DFT results

PET-OMAD-S (machine-learned potential) gives Al3GaP2N2 [No. 139] (remark: doubtful: the cell and its end members may not have kept one structure) a formation energy referenced to the P4/mmm phases of Ga2PN and Al2PN of -12.6 meV atom⁻¹.